Computed values

ordered HgSn$_{0.5}$Ge$_{0.5}$As$_{2}$ (Fmm2, No. 42) by BEEF-vdW -> electronic density of states near the Fermi level (within about 0.4 eV) 0.209 states/eV per atom
Y$_{2}$NiAl$_{4}$Si$_{2}$ (I4/mmm, No. 139), neutral point defect Ni$_{Si}$, 36-atom simulation cell by hybrid DFT (HSE06) -> electronic density of states near the Fermi level (within about 0.4 eV) 0.273 states/eV per atom
SrCa3Zn2 (P4mm), neutral Sr vacancy, 24-atom cell by SG4 -> electronic density of states near the Fermi level (within about 0.4 eV) 0.888 states/eV per atom
Sr$_{6}$Mg$_{2}$N (Fm$\bar{3}$m, No. 225), neutral point defect Sr$_{i}$, 36-atom simulation cell by DFT (r2SCAN) -> electronic density of states near the Fermi level (within about 0.4 eV) 0.861 states/eV per atom
Sc$_{2}$IrAg (Fm$\bar{3}$m, No. 225), neutral point defect V$_{Sc}$, 32-atom simulation cell by hybrid DFT (HSE06) -> electronic density of states near the Fermi level (within about 0.4 eV) 0.477 states/eV per atom
Fe$_{2}$PtPdGaSi (P4mm, No. 99) by DFT (PBEsol) -> electronic density of states near the Fermi level (within about 0.4 eV) 0.654 states/eV per atom, spin polarisation near the Fermi level -63.65 %, largest on-site spin moment 2.167 μB
Ir$_{2}$Si (Fm$\bar{3}$m, No. 225), point defect As$_{Si}$, site fraction 1/8 by SG4 -> electronic density of states near the Fermi level (within about 0.4 eV) 0.761 states/eV per atom
CuBSe$_{2}$ (C2/m, No. 12) by OFR2 -> electronic density of states near the Fermi level (within about 0.4 eV) 0.208 states/eV per atom
dinickel germanide (P6$_{3}$/mmc, No. 194), point defect Au$_{Ni}$ (14-fold site), site fraction 1/24 by r2SCAN+rVV10 -> electronic density of states near the Fermi level (within about 0.4 eV) 0.537 states/eV per atom
NbMnFeAl (F$\bar{4}$3m, No. 216), neutral point defect Al$_{Fe}$, 32-atom simulation cell by DFT (PBEsol) -> electronic density of states near the Fermi level (within about 0.4 eV) 0.914 states/eV per atom, spin polarisation near the Fermi level -47.09 %, total spin moment per cell 6.601 μB, largest on-site spin moment 0.840 μB
La$_{2}$PdAs$_{2}$ (P6$_{3}$/mmc, No. 194), point defect Pt$_{Pd}$, site fraction 1/6 by DFT (r2SCAN) -> electronic density of states near the Fermi level (within about 0.4 eV) 0.214 states/eV per atom
Sr$_{4}$CaZn (P4/mmm, No. 123) by DFT (r2SCAN) -> electronic density of states near the Fermi level (within about 0.4 eV) 1.058 states/eV per atom, arithmetic mean of the Voigt and Reuss shear moduli 8.64 GPa, VRH Young's modulus 21.90 GPa, elastic stiffness constant C$_{11}$ 29.97 GPa, elastic stiffness constant C$_{12}$ 5.61 GPa, elastic stiffness constant C$_{13}$ 11.59 GPa
corundum-type Ti2O3 (R-3c), Cu substituting for Ti, 1 in 16 by DFT (r2SCAN) -> electronic density of states near the Fermi level (within about 0.4 eV) 0.419 states/eV per atom
G-phase Ti$_{6}$Co$_{7}$Al$_{16}$, point defect Zn$_{Co}$ (site 1 of 2), site fraction 1/7 by hybrid DFT (HSE06) -> electronic density of states near the Fermi level (within about 0.4 eV) 0.275 states/eV per atom
RhCo$_{3}$Al$_{4}$ (P4/mmm, No. 123), point defect Ru$_{Rh}$, site fraction 1/4 by DFT (r2SCAN) -> electronic density of states near the Fermi level (within about 0.4 eV) 0.369 states/eV per atom
SrMg$_{8}$Zn$_{4}$ (C2/m, No. 12), neutral point defect Mg$_{i}$, 26-atom simulation cell by DFT (r2SCAN) -> electronic density of states near the Fermi level (within about 0.4 eV) 0.332 states/eV per atom
Nb2SC MAX phase (P63/mmc), Te substituting for S, 1 in 8 by DFT (PBEsol) -> electronic density of states near the Fermi level (within about 0.4 eV) 0.448 states/eV per atom
ordered Zr$_{0.5}$Ti$_{0.5}$Te$_{2}$ (P2/m, No. 10), point defect Ag$_{Zr}$, site fraction 1/4 by SCAN+rVV10 -> electronic density of states near the Fermi level (within about 0.4 eV) 0.427 states/eV per atom
MgLa$_{9}$Sn$_{2}$ (P4/mmm, No. 123) by DFT (r2SCAN) (remark: doubtful: the average over energy may be far from the value at the Fermi level itself, and can even change the other way) -> electronic density of states near the Fermi level (within about 0.4 eV) 1.228 states/eV per atom
ordered Ba$_{0.125}$Ca$_{0.875}$Pb$_{2}$ (Pm, No. 6) by DFT (PBEsol) -> electronic density of states near the Fermi level (within about 0.4 eV) 0.482 states/eV per atom
Hf$_{3}$Ta$_{4}$C$_{7}$ (P1, No. 1), neutral point defect V$_{C}$ (site 1 of 7), 42-atom simulation cell by hybrid DFT (HSE06) -> electronic density of states near the Fermi level (within about 0.4 eV) 0.195 states/eV per atom
Ag6Al5 (Cm), Pb substituting for Al (next to 4 Ag and 8 Al), 1 in 15 by DFT (PBEsol) -> electronic density of states near the Fermi level (within about 0.4 eV) 0.327 states/eV per atom
CaYSe2 (R-3m) by r2SCAN+D3(BJ) -> electronic density of states near the Fermi level (within about 0.4 eV) 0.355 states/eV per atom
americium oxychloride (P4/nmm, No. 129), neutral point defect Li$_{i}$, 24-atom simulation cell by LDA+U (remark: doubtful) -> electronic density of states near the Fermi level (within about 0.4 eV) 0.264 states/eV per atom, spin polarisation near the Fermi level 100 %
vanadium digermanide (P6$_{2}$22, No. 180) by LDA (VWN) -> electronic density of states near the Fermi level (within about 0.4 eV) 0.533 states/eV per atom
WMo2Cr (P4mm), Re substituting for W, 1 in 8 by DFT (LDA) -> electronic density of states near the Fermi level (within about 0.4 eV) 0.750 states/eV per atom
Mg$_{4}$Y$_{5}$Ag (P4/mmm, No. 123) by DFT (LDA) -> electronic density of states near the Fermi level (within about 0.4 eV) 1.046 states/eV per atom
Ru$_{3}$Co$_{3}$Ge$_{2}$Si$_{4}$ (Amm2, No. 38), neutral point defect Co$_{Si}$ (next to 4 Co, 2 Ge, 4 Ru and 4 Si), 36-atom simulation cell by HISS -> electronic density of states near the Fermi level (within about 0.4 eV) 0.213 states/eV per atom, spin polarisation near the Fermi level 36.36 %, total spin moment per cell 12.29 μB, largest on-site spin moment 2.241 μB
Ta$_{7}$Mo (P2/m, No. 10), point defect Ti$_{Ta}$ (site 2 of 4), site fraction 1/28 by MGGAC -> electronic density of states near the Fermi level (within about 0.4 eV) 1.112 states/eV per atom
Pt$_{2}$In$_{3}$ (P$\bar{3}$m1, No. 164) by SCAN -> electronic density of states near the Fermi level (within about 0.4 eV) 0.230 states/eV per atom
W$_{2}$FeB$_{2}$ (P4/mbm, No. 127), point defect Ni$_{Fe}$, site fraction 1/6 by hybrid DFT (HSE06) (remark: doubtful: the cell isn't fully relaxed) -> electronic density of states near the Fermi level (within about 0.4 eV) 0.317 states/eV per atom, spin polarisation near the Fermi level 13.58 %, total spin moment per cell 12.92 μB, largest on-site spin moment 2.708 μB
MgLa$_{2}$InN (P4/mmm, No. 123) by r2SCAN+D3(BJ)-ATM -> electronic density of states near the Fermi level (within about 0.4 eV) 0.353 states/eV per atom